The band of the O-H stretch of OH bonded to two Hf (one mode per cell) at the reacting site after the step OH* + CF3COOH → O2CCF3* + H2O on hydroxylated m-HfO2(-111) with 2.3 terminal and 2.3 bridging OH groups per nm² (A_cell = 1.3 nm²) was studied in r2SCAN+rVV10 (remark: the product may have lower forms), where its avg. bond length (stretching bonds) equals 0.962 Å and its interatomic force constant along the bond axis, from the Cartesian Hessian equals 49.4 eV/Å².

The reaction Si2H5* + H* → SiH2* + SiH4(g) (elimination from an adsorbed fragment; the group's SiH3 leaves with the other site's H, and its Si atom bonds to that site) at two bonded surface atoms (Si-Si2H5 and Si-H) on otherwise hydrogen-covered (110) surface of silicon (lateral cell size 1.25 nm²) was studied in r2SCAN+rVV10, where its length of the new Si-Si bond in the product equals 2.33 Å.

gaseous AlS⁺ (cation of: aluminium monosulfide) was studied in ωB97M-V//ωB97X-D3(BJ), where its spin multiplicity of the ground state equals 3.

The N–vacancy pair moving on the O sublattice in hexagonal lanthanum sesquioxide (P-3m1) (path: the lowest for long-range travel within one plane, charge -1) was studied in DFT-r2SCAN (remark: not checked against measurements), where its diffusion barrier equals 1.72 eV.

P_Al substitution at the Σ5 (210)[001] STGB in Cu3Au-type Al3Sc (segregant areal density 2.68 nm^-2) was studied in r2SCAN + Landauer transport (remark: this method missed its lab check on pure metals' clean boundaries; may not be converged), where its solute-induced increase in specific grain boundary resistance equals 0.5 fΩ m², its RA product equals 2.04 fΩ m², its mean electron reflection probability equals 54.0 % and its ballistic Landauer conductance per unit area equals 0.2648 ×10¹⁵ S/m².

the aqueous cleavage of the Si-O bond of Si(CH3)(OH)2-OH (a cluster model of a low-k organosilicate) by HF with H3O⁺ (3 further explicit waters, etchant at 1 mol/L, its parts already together, associative path) was studied in PBE0-D3(BJ)/SMD//B3LYP-D4 (remark: this method missed its lab check), where its ΔG(separated reactants → reactant complex) at 25 °C equals 16.2 kJ/mol, its free energy of TS1 with respect to the isolated reactants at 25 °C (Si–F formation with 3 H transfers) equals 66.8 kJ/mol, its ΔG of the first intermediate (adduct) vs. separated reactants at 25 °C equals 27.5 kJ/mol, its free energy of intermediate 2 (an adduct) with respect to the isolated reactants at 25 °C equals 27.2 kJ/mol and its free energy of the product complex with respect to the isolated reactants at 25 °C equals -8.1 kJ/mol.

Within PBE0-D3(BJ) on r2SCAN+rVV10 geometries, the reaction Si-H + NH3 → Si-NH2 + H2 of one molecule with one Si-H bond in hydrogenated amorphous silicon carbon nitride (SiCN:H) with 21 at.% H (model composition Si46N32C26H28) (at one 1.49 Å bond picked for a low product, with the attacked Si bonded to 1 H, 2 N and 1 C, and the leaving H to 1 Si) (remark: the same calculation in r2SCAN+rVV10 missed its lab check on reaction energies; the glass is a bond-switching model; this glass's gap and easiest reactions may be those of defects) is found to have an E_products − E_reactants (free molecule and empty glass as reactants, byproduct removed to the gas phase) of -0.73 eV.

Within ωB97M-V//PBE0-D3(BJ), the gas-phase reaction Ta(NEtMe)5 + NH3 → Ta(NH2)(NEtMe)4 + HNEtMe (remark: not checked against measurements; the barrier from the reactants' complex may be much higher) is found to have a one-step activation enthalpy at 298 K relative to the separated reactants of 24.2 kJ/mol, a single-step activation free energy from separated reactants at 298 K and 1 bar of 75 kJ/mol, a single-step activation free energy from separated reactants at 500 K and 1 bar of 108 kJ/mol and a single-step activation free energy from separated reactants at 700 K and 1 bar of 141 kJ/mol.

Within RPBE//rev-vdW-DF2, the reaction SiBrN(CH3)2* → SiN(CH3)2* + Br* on Si-terminated TiSi(210) (axes b < c < a) (remark: not checked against measurements) is found to have a reaction energy with each species adsorbed separately of -0.10 eV.

the reaction SiF3CH3* → CH3* + SiF3* on Si-terminated TaSi2(10-12) was studied in optB88-vdW//rev-vdW-DF2 (remark: not checked against measurements), where its reaction energy with each species adsorbed separately equals -0.15 eV.

Within RPBE//rev-vdW-DF2, SiF3(ads) → SiF2(ads) + F(ads) on Si-terminated NbSi2(10-12) (remark: not checked against measurements) is found to have a reaction energy with each species adsorbed separately of 0.35 eV.

Mg on Al's site next to N on O's site in rhombohedral LaAlO3 (R-3c) (charge +3, C1 symmetry) was studied in RPBE at r2SCAN's lattice (remark: the defect has a further local mode, which wasn't calculated), where its interatomic distance d_N–O from the defect N, averaged over 2 adjacent O atoms equals 1.371 Å.

a single Ir adatom at an A step (with a square microfacet), with Ge in every second site of its edge, of Ir(111) was studied in r2SCAN+rVV10 (remark: the adatom is metastable, as it's lower once it enters or rearranges the surface; the added element's arrangement is assumed), where its E_step − E_terrace (adatom at the lower step edge) equals -1.527 eV.

Within HISS, interstitial hydrogen in amorphous indium zinc oxide (In:Zn = 1:5) (remark: a learned potential made the glass; not checked against measurements; some of its traps are shallow in r2SCAN, and may ionise in a larger cell) is found to have a SD over samples of the (+1/-1) charge-transition level between the most stable sites of each charge of 0.24 eV.

Within RPBE//rev-vdW-DF2, Ni/Si-terminated NiSi(111) with adsorbed N(CH3)2 (remark: the same calculation in rev-vdW-DF2 missed its lab check) is found to have an E_form (ref. CH4(g), NH3(g), H2(g)) of 1.65 eV.

Within DFT-r2SCAN, a Ga atom (neighbours O at 1.87, 1.88, 2.02, 2.03 and 2.09 Å; nearest metal In at 3.03 Å; 2.71 Å from the defect) at interstitial H (charge +1; as a hydroxyl; nearest metals In at 2.5 Å, In at 2.7 Å, In at 2.7 Å, Ga at 2.7 Å and Ga at 2.8 Å) in InGaZnO4 (amorphous) (remark: such values missed their lab check; a learned potential made the glass) is found to have a ⁷¹Ga quadrupolar coupling constant C_Q of -10.8 MHz and a quadrupolar asymmetry of 0.53.

the hydrolysis of the Si–H bond of SiH2F-H in water (associative route in pure H₂O, 3 explicit waters in addition to the reactants) was studied in ωB97M-V/SMD//B3LYP-D4 (remark: this method missed its lab check), where its overall free-energy barrier ΔG‡ (25 °C, largest climb from the reactants or any earlier minimum) equals 73.7 kJ/mol and its log10 k (Eyring, per bond, k in s⁻¹, 25 °C, pure water) equals -0.1.

the vapor-phase elimination of atomic O from HOCO to give C(OH) (parent molecule: hydroxyformyl radical) was studied in r2SCAN-D4//ωB97X-D3(BJ) (remark: not checked against measurements), where its bond dissociation energy at 0 K equals 6.78 eV.

cyclo[CH2CH2CH2CH2CH2] adsorbed on Ru(10-15) was studied in detailed balance with unit sticking on r2SCAN+rVV10//rev-vdW-DF2 (remark: the same calculation in rev-vdW-DF2 missed its lab check on binding energies), where its log10 k_des(200 °C) in s⁻¹ equals 5.7, its log10 k_des(300 °C) in s⁻¹ equals 7.6 and its log10 k_des(400 °C) in s⁻¹ equals 8.9.

interstitial hydrogen in amorphous indium gallium oxide (In:Ga = 2:1) (mean of the samples) was studied in DD-PBE0 (remark: a learned potential made the glass; not checked against measurements), where its (+1/-1) CTL below the CBM (minimum-energy site for each charge, hydridic H only at -1) equals -0.78 eV.

Within CCSD(T)//PBE0-D3(BJ), the gas-phase reaction Hf(vinyl)(NMe2)3 → Hf(NMe2)3 + vinyl (remark: not checked against measurements) is found to have an enthalpy of bond dissociation at 298 K of 371.7 kJ/mol.

Within DFT-PBEsol, the A-type step on the (111) surface of cubic copper (Cu) (Fm-3m) (stepped (335) face without reconstruction, monolayer steps, 8.0 Å terrace width, 7-coordinate Cu atom counting bonds up to 3.03 Å) is found to have a displacement Δz from the ideal bulk site along the outward normal of the vicinal surface of -0.12 Å, a mean bond-length relaxation (d − d_bulk)/d_bulk of -1.9 % and a centre of gravity of the occupied d states referenced to the Fermi energy of -2.42 eV.

the gas-phase reaction CH3CH(CH3)NCCH2 → CH3CHCH2 + CH2CNH was studied in PBE0-D3(BJ) (remark: not checked against measurements), where its reaction enthalpy Δ_rH at T = 298 K equals 93.7 kJ/mol and its ΔS at 298 K and 1 bar equals 171 J/(mol K).

layered hexagonal Al0.67Sc0.33N alloyed with B (16.7% of the cation sublattice), flat layers imposed (wz (0001) in-plane lattice, ε_∥ = +1%, 1 SQS, Al24Sc16B8N48) was studied in HSE06 on r2SCAN+rVV10 geometries (remark: not checked against measurements), where its valence band maximum relative to that of the wurtzite film, aligned at the anions equals 0.41 eV and its CBM relative to the wurtzite film's CBM (anion-aligned) equals -0.02 eV.

Within LAK on r2SCAN geometries, an O atom (bonded to 1 Ga and 3 Zn at 1.93 to 2.09 Å) in amorphous In-Ga-Zn oxide (In:Ga:Zn = 4:2:3) (defect-free, quenched sample 1) (remark: such values missed their lab check; a learned potential made the glass) is found to have a ¹⁷O NMR quadrupolar coupling parameter C_Q of 4.15 MHz.

Within r2SCAN+rVV10, the band of the Si-O stretch of OH bonded to Si (mixed with the motion of the slab's own bonds; the lower in wavenumber of 2 such; one mode per cell) at the reacting site before the step O-H* + O-Hf(C5H5)(NMe2)2* → (O)2Hf(C5H5)(NMe2)* + HNMe2 (earlier: HfCp(NMe2)3 binds at O-H and loses NMe2 as HNMe2) on amorphous SiO2 surface with 4.1 OH groups per nm² (A_cell = 1.5 nm²) (remark: not checked against measurements; one small patch, and a learned potential made the glass) is found to have an infrared intensity I_⊥ (per cell, field perpendicular to the surface plane) of 1.3 km/mol.

Within PBE0-D3(BJ)/SMD//B3LYP-D4, the splitting in aqueous solution, by the F⁻ anion with the NH4⁺ cation, of the Si–N bond in the Si(NHSiH3)2F-NHSiH3 cluster used to model silicon nitride (3 additional explicit water molecules, 1 M preassociated etchant, associative pathway) (remark: this method missed its lab check; ωB97M-V's Si-N barriers are far below those from measured etch rates) is found to have an overall free-energy barrier ΔG‡ (25 °C, largest climb from the reactants or any earlier minimum) of 48.0 kJ/mol and a base-10 logarithm of the per-bond Eyring rate in s⁻¹ at 25 °C and a pre-associated etchant concentration of 1 mol L⁻¹ of 4.4.

Within HSE06 on r2SCAN geometries, an O atom (bonded to 1 In and 2 Zn; 2.80 Å from the defect) at interstitial H (charge -1; as H on metal; nearest metals Zn at 1.8 Å, Zn at 1.9 Å, In at 2.1 Å, Zn at 2.9 Å and Zn at 3.0 Å) in amorphous In-Zn oxide (In:Zn = 1:3) (remark: such values missed their lab check; a learned potential made the glass; usually not the lowest form at this charge) is found to have a ¹⁷O NMR quadrupolar coupling parameter C_Q of 4.19 MHz.

the gas-phase dissociation In(NEtMe)3 → In(NEtMe)2 + NEtMe was studied in B2GP-PLYP-D3(BJ)//ωB97X-D3(BJ) (remark: not checked against measurements), where its bond dissociation energy at 0 K equals 2.35 eV.

O-site F in amorphous Ga-Zn mixed oxide ([Ga]:[Zn] = 1:5) (site-averaged, E_F at the CBM, relative to ½F2 and ½O2) was studied in DFT-r2SCAN (remark: a learned potential made the glass; not checked against measurements), where its energy required to form the defect in charge state +1 equals -0.80 eV.

Within DFT-r2SCAN, diffusion of the Si self-interstitial along the metastable form of the coincidence interface of Si-terminated NiSi2(111) with N-terminated TiN(111) (commensurate 7:12 interface supercell, rotated 10.9°, TiN strained -2.8%/-2.8%) (remark: this method missed its lab check; an idealized interface; the defect's lowest form includes an antisite, and might come apart; the clean interface may be only metastable) is found to have a defect segregation energy, E_seg, from the NiSi2 bulk to the boundary (negative for attraction) of -4.16 eV.

Within ωB97M-V/SMD//B3LYP-D4, the intermediate in the aqueous oxidation of the Ge-Te bond of GeH2(OH)-TeGeH3 (a cluster model of GeTe) by Br2 (3 further explicit waters, etchant at 1 mol/L, multistep oxidation; at this point: with the bond whole) is found to have a Wiberg bond index (WBI) for the Ge-Te bond to the departing group of 0.81, an IAO charge on the central Ge atom of 0.85 e and an IAO charge on the leaving Te of 0.51 e.